First-principles data

PBEsol ΔSCF on r2SCAN+rVV10 geometries predicts that a surface Ni atom (bonded to 4 Si, and to C of the adsorbate; 0.1 Å above the adsorbate-free surface's top heavy atom) beside intact adsorbed Co(CO)3(NO) on bare NiSi(010), in the setting Pnma, whose b is the shortest axis (coverage 0.89 per nm²) (remark: its lab check passed, but had no case like this; the thin slab distorts; the surface is metastable, as it has a lower form; partly dissociated, with a bond stretched by over 18%; its calibration, in a metal, may not carry over; a bond of the surface opens) has a Ni 2p3/2 core-level binding energy relative to EF (calibrated against one experimental peak) of 853.24 eV.
PBEsol ΔSCF on r2SCAN+rVV10 geometries gives a surface Ni atom (bonded to 6 Al and 3 Ni, and to 2 N of the adsorbate; 0.1 Å below the adsorbate-free surface's top heavy atom) beside intact adsorbed N2O on pristine NiAl(110) (areal coverage of 1.08 per square nanometer) (remark: its lab check passed, but had no case like this; at best metastable, as a reacted form is lower) a Ni 2p3/2 core-level binding energy relative to EF (calibrated against one experimental peak) of 852.59 eV and a Ni 2p3/2 BE shift from the substrate signal of -0.28 eV.